First-principles data

Compound	Case	Functional	Remark	Result
amorphous Al55Si26B19 oxide	-	r2SCAN+rVV10	a learned potential made the glass; this method failed its lab check; its conductivities tend to be low	Allen-Feldman thermal conductivity at 100 K 0.442 W m⁻¹ K⁻¹; Allen-Feldman thermal conductivity at 150 K 0.651 W m⁻¹ K⁻¹; Allen-Feldman thermal conductivity at 200 K 0.807 W m⁻¹ K⁻¹; Allen-Feldman thermal conductivity at 250 K 0.921 W m⁻¹ K⁻¹; Allen-Feldman thermal conductivity at 400 K 1.12 W m⁻¹ K⁻¹; Allen-Feldman thermal conductivity at 500 K 1.18 W m⁻¹ K⁻¹
a-Al-Si-Mg-O (cation ratio Al:Si:Mg = 41:33:26)	-	r2SCAN meta-GGA	a learned potential made the glass	energy of formation (E_form) -3.002 eV atom⁻¹
a-TiO2	substitutional La on the Ti site	HSE06 hybrid DFT	this method missed its lab check; a learned potential made the glass	σ[ε_vert(0→-1) − E_VBM] over sites 0.32 eV
amorphous Ga/W-doped ZnO (12 cation % Ga and 10 cation % W)	-	r2SCAN+rVV10	a learned potential made the glass	mean Born effective charge of gallium 2.89 e; mean Born effective charge of oxygen -2.06 e; mean Born effective charge of tungsten 5.65 e; mean Born effective charge of zinc 2.16 e